Simulation summary

Fe2MnCo5Al4 [I4/mmm, tetragonal] was studied in r2SCAN+rVV10, where its DOS within ~0.4 eV of EF equals 0.318 states/eV per atom, its spin polarization ratio near the Fermi energy equals 15.65 %, its maximum atom-resolved spin moment equals 3.320 μ_B and its formation energy referenced to the P4/mmm phases of FeCo3Al2 and FeMn3Al2 equals 26.10 meV atom⁻¹.
Within optB86b-vdW, Mo2Ru2CoIrSi6 [Fmm2] (+2.4% shear strain between [010] and [001]) is found to have a DOS within ~0.4 eV of EF of 0.445 states/eV per atom.
CoNi2Si3P6 [C2, monoclinic] was studied in HSE06, where its DOS within ~0.4 eV of EF equals 0.316 states/eV per atom, its highest phonon frequency at q = 0 for the cell used in the calculation equals 551.7 cm⁻¹ and its formation energy referenced to the P-4m2 phases of NiSiP2 and CoSiP2 equals 6.050 meV atom⁻¹.
Within rev-vdW-DF2, SnPb2Si [R3m] is found to have a DOS within ~0.4 eV of EF of 0.201 states/eV per atom.
ordered MgMnSi0.75Ge0.25 [I4mm, tetragonal] (ε = +1.5% along [110], all other strain components zero) was studied in HSE06 (remark: not the ground state), where its DOS within ~0.4 eV of EF equals 0.282 states/eV per atom, its spin polarization ratio near the Fermi energy equals -17.22 % and its maximum atom-resolved spin moment equals 4.183 μ_B.
Zr4Ta4SiGe3 [Amm2] was studied in PBEsol, where its DOS within ~0.4 eV of EF equals 0.509 states/eV per atom.
Within LDA, In3N2P [P3m1] (+2% uniaxial strain along [11-20]) is found to have a DOS within ~0.4 eV of EF of 0.073 states/eV per atom.
Within r²SCAN, Ca2Co4B4ON [Cmmm] is found to have a DOS within ~0.4 eV of EF of 0.507 states/eV per atom, a Voigt–Reuss–Hill shear modulus of 99.01 GPa, a modulus of elasticity (Hill average) of 254.2 GPa, a highest phonon frequency at q = 0 for the cell used in the calculation of 1157 cm⁻¹, a formation energy referenced to the I4/mmm phases of CaCo2B2N and CaCo2B2O of -0.722 meV atom⁻¹ and a VRH Poisson's ratio of 0.284.
Within optB88-vdW, SrMg2In3Pd2 [Cm] is found to have a DOS within ~0.4 eV of EF of 0.446 states/eV per atom.
PdPtZn10 [C2/m] was studied in PBEsol, where its DOS within ~0.4 eV of EF equals 0.243 states/eV per atom, its highest phonon frequency at q = 0 for the cell used in the calculation equals 215.9 cm⁻¹ and its formation energy referenced to the Cmmm phases of PdZn5 and PtZn5 equals -0.061 meV atom⁻¹.
Within r2SCAN-L, TaRh2 [P21/m] is found to have a DOS within ~0.4 eV of EF of 0.685 states/eV per atom.
Within AM05, Rh6CuNiAl4 [I4/mmm] (-2.25% biaxial strain in the (100) plane) is found to have a DOS within ~0.4 eV of EF of 0.720 states/eV per atom, a spin polarization ratio near the Fermi energy of -25.84 % and a maximum atom-resolved spin moment of 0.818 μ_B.
Within r²SCAN, AuGa4AlSb6 [P3m1, trigonal] is found to have a DOS within ~0.4 eV of EF of 0.247 states/eV per atom.
Y3Hg2In [P4/mmm] was studied in PBEsol, where its DOS within ~0.4 eV of EF equals 0.831 states/eV per atom and its highest phonon frequency at q = 0 for the cell used in the calculation equals 172.5 cm⁻¹.
Within PBEsol, ordered IrSi0.5Ge1.5 [Pm, monoclinic] is found to have a DOS within ~0.4 eV of EF of 0.386 states/eV per atom, a Voigt–Reuss–Hill shear modulus of 75.01 GPa, a modulus of elasticity (Hill average) of 194.5 GPa, a highest phonon frequency at q = 0 for the cell used in the calculation of 415.7 cm⁻¹, a formation energy referenced to the Pnnm phases of IrGe2 and IrSi2 of -3.316 meV atom⁻¹ and a VRH Poisson's ratio of 0.296.
NiPtCu2 [C2/m, monoclinic] was studied in r2SCAN+rVV10, where its DOS within ~0.4 eV of EF equals 0.727 states/eV per atom, its spin polarization ratio near the Fermi energy equals -42.49 % and its maximum atom-resolved spin moment equals 0.495 μ_B.